[DFT-PBEsol] triclinic In2AlGaS6 [P1]: calculated direct band gap = 1.447 eV